cuprite (dicopper oxide), Sc replacing Cu (Sc_{Cu}) | r2SCAN | Bader charge of the Sc atom (defect charge +2) 1.96 e | Bader charge of the Sc atom (defect charge +1) 1.95 e | Bader charge of the Sc atom (defect charge 0) 1.94 e
five-coordinate site of ScF3(100), top Sc atom (originally bonded to 5 F) carrying 2 dmae (the surface has 2 F fewer; dmae = 2-dimethylaminoethoxide), 1.62 nm² supercell | r2SCAN+rVV10 (remark: a state may be metastable; includes a rearrangement of the surface) | Bader charge of the Sc atom 2.23 e | total Bader charge of the ligands -1.15 e | outward displacement of the Sc atom 0.00 Å | length of the Sc atom's shortest bond to the surface 2.00 Å | number of the Sc atom's remaining bonds to the surface 4
ordered Ga0.875Al0.125As [F-43m], Sc replacing Al (Sc_{Al}), alloy with ordered site occupancies | r2SCAN | Bader charge of the Sc atom (defect charge 0) 1.67 e
macedonite (lead titanium oxide), Sc replacing Pb (Sc_{Pb}) | r2SCAN | Bader charge of the Sc atom (defect charge +1) 2.12 e